DFT results

With r2SCAN, we obtain for Ag1 Hg1 Rb2 in P21/m a calculated band gap E_g of 0.00 eV.